Calculated properties

## La2CdSi (No. 47)
WC results
density of states within about 0.2 eV of the Fermi level: 0.830 states/eV per atom

## KVOBr3Cl (No. 1), (001) in-plane biaxial strain of -0.75%
optPBE-vdW results
volume: 27 Å³/atom